First-principles data

Within revTPSS, BaCaMg4Bi4 (space group Cmmm) (remark: doubtful: it includes the strain energy of another functional's geometry) is found to have an energy of mixing from BaMg2Bi2 and CaMg2Bi2 in the I4/mmm structure of 3.876 meV/atom.